tetragonal Sn₄TaTi (space group I4/mcm); r2SCAN+SOC; density of states within about 0.4 eV of the Fermi level 0.571 states/eV per atom